Computed values

SnGeSi2O8 in Imm2 by hybrid DFT (HSE06) -> computed band gap 4.59 eV